DFT-PBE predicts that Co₆Zn₅Al₂ (P6₃/mmc, #194) has a lattice constant a of 4.804 Å and a lattice constant c of 16.96 Å. PBE+D3(BJ) predicts that TaWSe₂Te₂ (P3m1, #156) (-0.75% biaxial strain parallel to (0001)) has a lattice constant a of 3.402 Å, a lattice constant c of 26.65 Å, a density of 9.674 g/cm³, a mean distance to the nearest neighbour of 2.645 Å, a shortest distance from W to its first shell of neighbours of 2.548 Å and a longest distance from W to its first shell of neighbours of 2.716 Å. DFT-PBEsol gives TaW2 (I4/mmm) a lattice constant a of 3.185 Å, a lattice constant c of 9.610 Å, a density of 18.68 g/cm³ and a mean distance to the nearest neighbour of 2.745 Å. PBE+U predicts that CuInMn2O6 (C2/c) has a lattice constant a of 9.999 Å, a lattice constant b of 8.807 Å, a lattice constant c of 5.528 Å and a β of the conventional cell of 91.50 °. DFT-PBE gives PbAl2HfO6 (P4/mmm) a lattice constant a of 3.719 Å, a lattice constant c of 7.514 Å, a density of 8.560 g/cm³ and a mean distance to the nearest neighbour of 1.998 Å. DFT-PBEsol gives MgZn3O4 (Pmm2) a lattice constant a of 3.236 Å, a lattice constant b of 6.451 Å, a lattice constant c of 4.539 Å, a density of 4.985 g/cm³, a mean distance to the nearest neighbour of 1.970 Å and a shortest distance from Mg to its first shell of neighbours of 1.961 Å. DFT-PBE predicts that TiWO₅ (I4mm, #107) has a lattice constant a of 5.176 Å, a lattice constant c of 9.290 Å, a density of 4.160 g/cm³, a mean distance to the nearest neighbour of 1.861 Å, a shortest distance from O to its first shell of neighbours of 1.821 Å and a longest distance from O to its first shell of neighbours of 1.903 Å. DFT-PBE gives Hf₄ZrC₂N₃ (Imm2, #44) (+1.5% biaxial strain parallel to (001)) a lattice constant a of 3.301 Å, a lattice constant b of 4.656 Å, a lattice constant c of 16.12 Å, a density of 11.68 g/cm³, a mean distance to the nearest neighbour of 2.287 Å and a shortest distance from N to its first shell of neighbours of 2.263 Å. DFT-PBEsol gives WMo₂ (I4/mmm, #139) a lattice constant a of 3.138 Å, a lattice constant c of 9.423 Å, a density of 13.45 g/cm³ and a mean distance to the nearest neighbour of 2.718 Å. DFT-PBEsol predicts that Zn₂SeS (P3m1, #156) (-1% [112̄0] uniaxial strain) has a lattice constant a of 3.881 Å, a lattice constant c of 12.77 Å, a density of 4.855 g/cm³, a mean distance to the nearest neighbour of 2.356 Å, a shortest distance from Zn to its first shell of neighbours of 2.318 Å and a longest distance from Zn to its first shell of neighbours of 2.444 Å. DFT-PBE predicts that FeCoNi (P2/m, #10) (+0.8% [001] uniaxial strain) has a lattice constant a of 4.352 Å, a lattice constant b of 2.499 Å, a lattice constant c of 6.191 Å, a density of 8.559 g/cm³, a mean distance to the nearest neighbour of 2.494 Å and a shortest distance from Fe to its first shell of neighbours of 2.489 Å. DFT-PBE predicts that InGa2AlO6 (R3) (-1% biaxial strain in the (0001) plane) has a lattice constant a of 5.092 Å, a lattice constant c of 13.75 Å, a density of 6.087 g/cm³, a mean distance to the nearest neighbour of 1.943 Å, a shortest distance from In to its first shell of neighbours of 2.092 Å and a longest distance from In to its first shell of neighbours of 2.283 Å. DFT-PBEsol gives Ta₂Nb₃VN₆ (P3m1, #156) (+2% [11̄00] uniaxial strain) a lattice constant a of 2.943 Å, a lattice constant c of 16.89 Å, a density of 10.29 g/cm³, a mean distance to the nearest neighbour of 2.183 Å, a shortest distance from N to its first shell of neighbours of 2.115 Å and a longest distance from N to its first shell of neighbours of 2.232 Å. DFT-PBEsol predicts that Sr₃ZrTiRuO₉ (P3m1, #156) (-1.6% [0001] uniaxial strain) has a lattice constant a of 5.638 Å, a lattice constant c of 6.780 Å, a density of 5.757 g/cm³, a mean distance to the nearest neighbour of 2.113 Å, a shortest distance from Ru to its first shell of neighbours of 1.944 Å and a longest distance from Ru to its first shell of neighbours of 1.966 Å. DFT-PBE predicts that Al₂O₃ (R3m, #160) (-2% biaxial strain parallel to (0001)) has a lattice constant a of 2.980 Å, a lattice constant c of 17.70 Å, a density of 3.733 g/cm³, a mean distance to the nearest neighbour of 1.864 Å, a shortest distance from O to its first shell of neighbours of 1.721 Å and a longest distance from O to its first shell of neighbours of 2.006 Å. In the lab, unstrained Al2O3 (corundum, R-3c) shows a density of 4 g/cm³ (ruby). rev-vdW-DF2 predicts that CdTeMoO₆ (P4̄2₁m, #113) (-1.5% biaxial strain parallel to (001)) has a lattice constant a of 5.221 Å, a lattice constant c of 9.158 Å, a density of 5.746 g/cm³, a mean distance to the nearest neighbour of 1.878 Å, a shortest distance from Mo to its first shell of neighbours of 1.731 Å and a longest distance from Mo to its first shell of neighbours of 1.860 Å. In experiments on unstrained CdTeMoO6 (tetragonal, P-421m), a = 5.284 Å and the density is 5.59 g/cm³ (directly measured density). DFT (r2SCAN) gives InGaAs₂ (P3m1, #156) a lattice constant a of 4.151 Å, a lattice constant c of 6.864 Å, a density of 5.421 g/cm³, a mean distance to the nearest neighbour of 2.506 Å, a shortest distance from In to its first shell of neighbours of 2.591 Å and a longest distance from In to its first shell of neighbours of 2.647 Å. DFT-PBE gives Y₂Ru₂GeSi (Pmn2₁, #31) (+1.5% [100] uniaxial strain) a lattice constant a of 4.429 Å, a lattice constant b of 7.022 Å, a lattice constant c of 7.144 Å, a density of 7.184 g/cm³, a mean distance to the nearest neighbour of 2.635 Å and a shortest distance from Ge to its first shell of neighbours of 2.544 Å. DFT-PBEsol gives Al₂TaNbS₈ (C2, #5) (+1.5% biaxial strain parallel to (001)) a lattice constant a of 7.823 Å, a lattice constant b of 10.09 Å, a lattice constant c of 7.637 Å, a density of 3.221 g/cm³, a mean distance to the nearest neighbour of 2.269 Å and a shortest distance from Nb to its first shell of neighbours of 2.279 Å. DFT-PBE predicts that Cu (Fm-3m) has a lattice constant a of 3.634 Å, a density of 8.792 g/cm³ and a mean distance to the nearest neighbour of 2.570 Å. In the lab, Cu (Fm-3m) shows a = 3.61 Å (fcc, 298 K) and a density of 8.93 g/cm³ (fcc). DFT-PBEsol predicts that SnPbSeTe (P2₁/m, #11) (-2.4% biaxial strain parallel to (100)) has a lattice constant a of 8.901 Å, a lattice constant b of 4.268 Å, a lattice constant c of 12.12 Å, a density of 7.680 g/cm³, a mean distance to the nearest neighbour of 2.997 Å and a shortest distance from Te to its first shell of neighbours of 3.098 Å. rVV10 gives ScNbZr₂H₆ (Amm2, #38) (P = 1.5 GPa) a lattice constant a of 5.736 Å, a lattice constant b of 2.989 Å, a lattice constant c of 12.02 Å, a density of 5.261 g/cm³ and a mean distance to the nearest neighbour of 1.982 Å. DFT (r2SCAN) predicts that alpha-Fe2O3 (R-3c) (+3% biaxial strain in the (0001) plane) has a lattice constant a of 5.193 Å, a lattice constant c of 13.35 Å, a density of 5.105 g/cm³, a mean distance to the nearest neighbour of 1.947 Å, a shortest distance from O to its first shell of neighbours of 1.947 Å and a longest distance from O to its first shell of neighbours of 1.948 Å. In the lab, unstrained Fe2O3 (hematite, R-3c) shows a = 5.038 Å (powder, natural sample, XRD Rietveld refinement) and a density of 5.25 g/cm³. rev-vdW-DF2 gives W₂Mo₂SeTe₇ (Pm, #6) a lattice constant a of 6.070 Å, a lattice constant b of 3.508 Å, a lattice constant c of 14.00 Å, a density of 8.532 g/cm³, a mean distance to the nearest neighbour of 2.686 Å and a β of the conventional cell of 90.07 °.